DFT results

Within r2SCAN+rVV10, the reaction Nb-O + HCl → Nb-Cl + H-O of one molecule with one Nb-O bond in Nb₂O₅ in non-crystalline form (reaction product at one 2.09 Å bond chosen for a low-energy saddle point, where the attacked Nb had 5 O neighbours and the leaving O had 2 Nb, its other bond lying at 127° to this one) (remark: a learned potential made the glass; other bonds change too; the molecule falls apart with no barrier; the attacked bond doesn't fully break) is found to have a Bader atomic charge Q of the attacked niobium centre of 2.81 e, a net Bader charge on the departing O of -1.25 e, a net atomic charge of the molecule's Cl from Bader analysis of -0.66 e and a Bader charge q(H) of the transferred atom of 0.64 e.